## 1:2 ordered perovskite Ba3MgNb2O9
PBE0@PBE results
calculated Eg^dir: 5.599 eV

## Ti3Co2Ni2Si5 (#25)
r2SCAN results
remark: doubtful: it includes the strain energy of another functional's geometry
E_f: -0.55 eV/atom

## MoSiC2 (#156)
RPBE results
density of states within about 0.4 eV of the Fermi energy: 0.407 states/eV per atom

## marcasite-type RuAs2 (#58), at 16 gigapascals
PBE results
lowest optical-branch frequency at the BZ center (negative for an imaginary mode): 131.6 cm^-1

## GeSi2O6 (#21), (001)-plane biaxial strain: +3%
HSE06@PBE results
calculated Eg^dir: 6.559 eV

## zinc-blende GaAs (F-43m), +1.5% shear strain between [110] and [001]
HSE06@PBE results
calculated electronic band gap: 1.20 eV
experimental value: unstrained GaAs (zincblende, F-43m): band gap = 1.5 eV

## YInAlN3 (#156)
PBEsol results
hole effective mass mh* harmonically averaged over directions: 0.711 m0
shear modulus (VRH average): 93.95 GPa
Young's modulus (Voigt–Reuss–Hill average): 242.2 GPa
second-order elastic constant C11: 330.3 GPa
second-order elastic constant C12: 142.0 GPa

## ZrSSe, sheet, +2% biaxial strain in its plane
PBEsol results
⟨dNN⟩: 2.605 Å
out-of-plane distance between the outermost atoms: 2.955 Å
d_min(Se–first shell): 2.699 Å
maximum distance from Se to its first-shell neighbors: 2.699 Å